At the r²SCAN level, CdSn2Te3 [I4/mmm] shows a calculated E_gap of 0.0 eV.
According to HSE, SiSn [Cm, no. 8] (-0.5% isotropic strain within the (001) plane) has a calculated E_gap of 0.0 eV.
At the DFT-LDA level, Cd3Be5S4Se4 [P3m1, no. 156] (pressurized to 12 GPa) shows a calculated E_gap of 0.4 eV.
At the PBEsol+DMFT level, Hf5FeZn4 [P4/mmm, no. 123] shows a calculated E_gap of 0.0 eV.
According to evGW@r2SCAN, MgZnO2 [I-42d, no. 122] (+1.5% biaxial (001) strain at constant perpendicular cell length) has a calculated E_gap of 4.9 eV. As measured, Mg0.5Zn0.5O (alloy) has a band gap of 4.5 eV (film).
According to WC, PdPt2Sb2 [R-3m, no. 166] (under uniaxial strain of +1% in the [11-20] direction) has a calculated E_gap of 0.0 eV.
According to HSE, In4BiAs2Sb [P-4m2, no. 115] has a calculated E_gap of 0.0 eV.
At the GGA-PBEsol level, TaNbPd3 [P4mm, no. 99] shows a calculated E_gap of 0.0 eV.
According to BEEF-vdW, FeRhNi4 [Amm2, no. 38] has a calculated E_gap of 0.0 eV.
At the AM05 level, Ti4InC2O [P-6m2, no. 187] shows a calculated E_gap of 0.0 eV.
According to HSE, SrPbCu2As2 [P-3m1, no. 164] (with the lattice vectors of SrCaCu2As2) has a calculated E_gap of 0.0 eV.
According to GGA-PBEsol, ZrTi2SnS8 [C2/m] (+4.5% shear strain between [010] and [001]) has a calculated E_gap of 0.0 eV.
According to HSE, RbY2TlSe4 [P-6m2, no. 187] (-1% isotropic strain within the (11-20) plane) has a calculated E_gap of 2.4 eV.
According to OFR2, ZrPtGe [Pnma, no. 62] has a calculated E_gap of 0.0 eV.
According to r2SCAN+D3(BJ), C3H9ClGe [P2_1/m, no. 11] (with the lattice vectors of C3H9ClSi) has a calculated E_gap of 6.0 eV.
According to r2SCAN+D3(BJ), C16H10ZnN4O2 [P-1, no. 2] has a calculated E_gap of 2.6 eV.
At the GGA-PBEsol level, Al2Ga2N3As [P3m1, no. 156] (under uniaxial strain of -2.4% in the [0001] direction) shows a calculated E_gap of 0.0 eV.
At the B3LYP level, La4SnPbO10 [P2/m] shows a calculated E_gap of 3.1 eV.
At the DFT-LDA level, Ta2MoS4Se2 [P3m1] shows a calculated E_gap of 0.0 eV.
According to r2SCAN+D3(BJ), Na4SrTe2F2 [P4/mmm, no. 123] (pressurized to 2 GPa) has a calculated E_gap of 0.6 eV.
According to HSE06+D3(BJ), Ca6SO2I6 [P-31m] has a calculated E_gap of 3.0 eV.
At the r²SCAN level, MgSn2P2 [R-3m, no. 166] shows a calculated E_gap of 0.0 eV.
At the HSE06+D3(BJ) level, C4N5S3 [P-1] (-1% uniaxial strain along [010]) shows a calculated E_gap of 0.0 eV.
According to HSE, Au4Sc4TeSe7 [Pm, no. 6] has a calculated E_gap of 1.4 eV.